Computed values

Q: What does r²SCAN give for Cs3TbF6 (Fm-3m)?
A: The energy of formation is -3.53 eV per atom.

Task: estimate the r²SCAN result for ordered AgGa<sub>0.5</sub>Al<sub>1.5</sub> (P6<sub>3</sub>/mmc).
Answer: energy of formation 0.02 eV per atom

Task: estimate the r2SCAN+rVV10 result for CsTlGeTe<sub>5</sub> (I4/mcm).
Answer: energy of formation -0.44 eV per atom

Task: estimate the r2SCAN+rVV10 result for Rb<sub>3</sub>U<sub>3</sub>NpS<sub>8</sub> (R-3m).
Answer: energy of formation -1.82 eV per atom

Task: estimate the r²SCAN result for Ba2Mg4Sn3Ge (P-4m2).
Answer: energy of formation -0.54 eV per atom

Q: What does r²SCAN give for TiFe<sub>12</sub> (I4/mmm)?
A: The energy of formation is 0.06 eV per atom.

Task: estimate the r²SCAN result for Ru<sub>2</sub>GaB (Cmcm).
Answer: energy of formation -0.36 eV per atom

Q: What does r2SCAN+rVV10 give for TlNiSbS3 (P21/m)?
A: The energy of formation is -0.35 eV per atom.

Q: What does r²SCAN give for ZrTiN (C2/m)?
A: The energy of formation is -1.36 eV per atom.

Q: What does r2SCAN+rVV10 give for CeP<sub>2</sub>Se<sub>6</sub> (P4<sub>2</sub>/m)?
A: The energy of formation is -0.71 eV per atom.

Q: What does r2SCAN+U give for Ba<sub>6</sub>Co<sub>11</sub>Ga<sub>2</sub>O<sub>26</sub> (P-3m1)?
A: The energy of formation is -1.85 eV per atom.

Q: What does r2SCAN+rVV10 give for RbMgPuTe<sub>3</sub> (P2<sub>1</sub>/m)?
A: The energy of formation is -1.29 eV per atom.

Task: estimate the r2SCAN+rVV10 result for Li6CaI8 (Fm-3m).
Answer: energy of formation -1.45 eV per atom

Q: What does r2SCAN+rVV10 give for TlICl (I4/mmm)?
A: The energy of formation is -0.80 eV per atom.

Task: estimate the r²SCAN result for RbBeF<sub>3</sub> (P2<sub>1</sub>2<sub>1</sub>2<sub>1</sub>).
Answer: energy of formation -3.38 eV per atom

Q: What does r²SCAN give for Li<sub>2</sub>AuNpO<sub>6</sub> (C2/m)?
A: The energy of formation is -1.96 eV per atom.

Q: What does r²SCAN give for Pd<sub>2</sub>Pt<sub>5</sub>Bi (Pbam)?
A: The energy of formation is -0.04 eV per atom.

Task: estimate the r²SCAN result for Ru2ZrIn (P4/mmm).
Answer: energy of formation -0.46 eV per atom

Q: What does r²SCAN give for CoPt<sub>3</sub> (P-6m2)?
A: The energy of formation is -0.06 eV per atom.

Task: estimate the r²SCAN result for ScTa<sub>2</sub>Co<sub>9</sub> (R-3m).
Answer: energy of formation -0.09 eV per atom

Task: estimate the r²SCAN result for La<sub>3</sub>Ni<sub>2</sub>Cu<sub>9</sub> (Immm).
Answer: energy of formation -0.14 eV per atom

Task: estimate the r²SCAN result for Ca2LaZn (I4/mmm).
Answer: energy of formation -0.16 eV per atom

Task: estimate the r2SCAN+U result for NaPbFeO4 (Pmc21).
Answer: energy of formation -1.48 eV per atom

Task: estimate the r²SCAN result for CaSbO2I (P21/m).
Answer: energy of formation -2.01 eV per atom